Calculated properties

C₈Ta₇Zr (space group P2/m), at 5 GPa | r²SCAN | cell volume per atom 11.2 Å^3/atom
Hf₂KLaS₆ (space group P4/mmm) | revPBE | cell volume per atom 25.0 Å^3/atom